{"compound": "Zn₄Pt₅Fe", "space_group": "P4/mmm, no. 123", "system": "(110)-oriented surface, 6.0 Å film", "method": "r2SCAN meta-GGA", "largest atomic spin magnetic moment [μ_B]": 3.501}
{"compound": "U₃BaK₄O₁₂", "space_group": "Im3̄m, no. 229", "system": "Nb_U, 1 in 6", "method": "DFT (PBEsol)", "largest atomic spin magnetic moment [μ_B]": 0.151}